Computed values

| compound | symmetry | method | formation energy per atom [eV/atom] |
|---|---|---|---|
| Cd₂AlTaO₆ | R3 | r²SCAN | -2.4 |